DFT results

## Rh2Ga (space group I4/mmm)
DFT-r2SCAN results
electronic DOS at the Fermi energy: 1.19 per eV per atom